Computed values

[HSE06 on r2SCAN geometries] a-InGaO (In:Ga = 1:1), O atom (bonded to 2 In and 1 Ga; 2.82 Å from the defect) at an O vacancy with one H 2.1 Å away (charge -1; as H on metal; the missing O was bonded to 3 Ga; the metals nearest to the vacant site are Ga at 1.7 Å, In at 1.7 Å, Ga at 2.7 Å, Ga at 3.3 Å and Ga at 3.4 Å) (remark: such values missed their lab check; a learned potential made the glass; metals trap two of the electrons, and in HSE06 such forms are almost never as stable as charge +1; includes a lasting rearrangement of the glass): quadrupole coupling C_Q of ¹⁷O = 6.55 MHz